Simulation summary

## orthorhombic MnNi5 (Cmmm, #65)
DFT (PBEsol) results
density of states within about 0.2 eV of the Fermi energy: 1.176 states/eV per atom
spin polarisation in the vicinity of the Fermi level: -18.63 %
arithmetic mean of the Voigt and Reuss shear moduli: 105.8 GPa
Young's modulus (Voigt–Reuss–Hill average): 271.5 GPa
largest on-site spin moment: 3.037 μB
VRH Poisson's ratio: 0.284

## monoclinic Ba4SeS3I4 (C2, #5)
HSE06 hybrid DFT results
computed band-gap energy: 2.23 eV

## Ta2Ru2PtCo3 (C2/m)
r2SCAN meta-GGA results
EPC constant λ: 0.314
electron mean free path (EMFP) at 300 K: 7.128 nm

## rhombohedral V3Mo3Sn2 (R32, #155)
LAK results
density of states within about 0.2 eV of the Fermi energy: 0.472 states/eV per atom

## Ti2Rh4Ni2B (I4/mmm)
SevenNet-l3i5 (machine-learned potential) results
ΔH_f: -0.61 eV/atom

## hexagonal RbAuTe (P63/mmc, #194)
r2SCAN meta-GGA results
computed band-gap energy: 0.00 eV

## monoclinic AlSn3C3N (Pm, #6)
DFT (PBEsol) results
electron band mass: 0.15 m0

## tetragonal CaScS2 (P4/mmm, #123)
TM results
density of states within about 0.2 eV of the Fermi energy: 0.352 states/eV per atom
Fermi-surface average of v_F: 6.253 10⁵ m/s

## SrAgSi3 (Fmm2)
DFT (PBEsol) results
density of states within about 0.4 eV of the Fermi energy: 0.255 states/eV per atom

## rhombohedral Ga2Al5P4Sb3 (R3m, #160)
PET-OMat-S (machine-learned potential) results
bulk modulus B: 61 GPa

## monoclinic InMoO4F (C2/m, #12)
PET-OMat-S (machine-learned potential) results
atomic volume: 18.0 Å3/atom

## rhombohedral ordered VSe0.25S1.75 (R3m, #160)
rVV10 results
ΔH_f: -0.93 eV/atom